Simulation summary

Task: estimate the r²SCAN with HSE06 band edges result for Be on Ge's site in BeGeP2 in I-42d (in the growth that favours it most) (remark: further charges may be stable).
Answer: energy of defect formation with the Fermi level at the gap centre 0.84 eV